compound; space group; case; method; result
HfTaVC₂; R3m, rhombohedral; -; PBEsol; electron-phonon resistivity at 300 K 50 μΩ cm
tetragonal YC₂; I4/mmm, tetragonal; shear strain of +1.5% between the [001] and [100] directions; PBEsol; "density of states within about 0.2 eV of the Fermi energy 0.255 states/eV per atom; Fermi-surface average of vF 9.379 10⁵ m/s; isotropically averaged Drude plasma energy 7.074 eV; orientation-averaged ρλ product 10.09 10⁻¹⁶ Ω m²; strain energy 0.016 meV/atom; shear component of the stress tensor 0.051 GPa"